Simulation summary

| formula | space group | functional | vibrational Helmholtz energy A_vib at 50 K [meV per atom] | vibrational Helmholtz energy A_vib at 100 K [meV per atom] | vibrational Helmholtz energy A_vib at 200 K [meV per atom] | vibrational Helmholtz energy A_vib at 298 K [meV per atom] | vibrational Helmholtz energy A_vib at 600 K [meV per atom] | vibrational Helmholtz energy A_vib at 1000 K [meV per atom] |
|---|---|---|---|---|---|---|---|---|
| FeB₄O₇ | #11 | r2SCAN+U | 121 | 121 | 117 | 110 | 63 | -46 |
| PbCdK₂ | #63 | r²SCAN | 12 | 1 | -36 | -85 | -281 | -600 |
| PbFeO₄B | #62 | r2SCAN+U | 82 | 80 | 69 | 52 | -33 | -199 |
| Cd3Te2S | P3m1 | r2SCAN+rVV10 | 21 | 13 | -16 | -57 | -225 | -508 |
| B2 AlIr | - | r²SCAN | 43 | 41 | 27 | 4 | -107 | -313 |
| CuBaS₃ | #4 | r2SCAN+rVV10 | 33 | 28 | 8 | -23 | -160 | -400 |
| AgCsH₂ | #122 | r²SCAN | 68 | 62 | 39 | 9 | -122 | -349 |
| Ba2Mg3F10 | C2/m | r²SCAN | 50 | 48 | 36 | 15 | -89 | -284 |